Calculations on NbRu2CN2 (Pm, #6) with PBEsol yield an average Ru-site bond length (first coordination sphere) of 2.088 angstrom.